Simulation summary

| compound | case | functional | remark | square root of the second central moment of the full EPR spectrum due to In, Ga and H hyperfine interactions [mT] | RMS field spread σ_B of the whole In, Ga and H EPR hyperfine pattern about its center of gravity (largest single-nucleus contribution excluded) [mT] | spin participation number divided by the number of atoms in the cell (N ≈ 160) |
|---|---|---|---|---|---|---|
| amorphous In-Ga-Zn oxide (In:Ga:Zn = 2:1:3) | O vacancy holding one H (charge 0; as H on metal; the missing O was bonded to 1 In and 2 Zn; nearest metals Zn at 1.9 Å, In at 2.2 Å, Zn at 2.2 Å, In at 2.8 Å and Zn at 3.1 Å) | HSE06 on r²SCAN geometries | not checked against measurements; a learned potential made the glass; it may ionize in a larger cell; this form is never the stable one in HSE06 | 17.4 | 15.1 | 0.033 |